DFT results

Calculations on Mg$_2$Y$_2$O$_5$ (P6$_3$/mmc) with DFT (r2SCAN) yield an electron band mass of 0.45 m0.

With PBEsol+D3, we obtain for Na$_2$Zn$_2$AsP (P$\bar{4}$m2) (remark: doubtful: the gap is so narrow that the bands may be inverted) an electron band mass of 0.02 m0.

Calculations on zirconium ditelluride (I$\bar{4}$2d) with hybrid DFT (HSE06) yield a theoretical minimum direct energy gap of 1.669 eV.

Calculations on ZnHgSeTe (Pmm2) with Stillinger-Weber (force field) (remark: without LO-TO splitting) yield a highest Γ-point phonon frequency of 302 1/cm.

Calculations on chromium diarsenide (Pnn2) (external pressure of 10 GPa) with MN12-SX yield a total magnetic moment per atom of 0.00 μ_B/atom.

Calculations on Y$_3$CuSe$_6$ (P$\bar{1}$) with DFT (LDA) yield a mean atomic volume of 23.3 A^3/atom.

With DFT (LDA), we obtain for CoAu$_2$In$_2$ (P$\bar{3}$m1) a DOS within ~0.2 eV of E$_F$ of 1.262 states/eV per atom, a spin polarization P close to the Fermi level of -75.77 % and a maximum site-projected spin moment of 1.579 μ_B.

Calculations on Cd$_4$STe$_3$ (R3m) with Stillinger-Weber (force field) yield a mean atomic volume of 31.5 A^3/atom.